Calculated properties

| compound | symmetry | system | functional | mean lattice thermal conductivity in r2SCAN at 300 K [W/(m K)] |
|---|---|---|---|---|
| cubic CdRbSb | P213 | temperature: 300 | Boltzmann equation in r2SCAN | 0.68 |